Calculated properties

- B2NP (space group P-6m2, No. 187): rev-vdW-DF2 shear modulus (Hill average) 42.73 GPa, Young's modulus (Hill average) 110.5 GPa, elastic constant C11 436.7 GPa, elastic constant C12 230.0 GPa, elastic constant C13 -1.04 GPa, elastic constant C33 29.96 GPa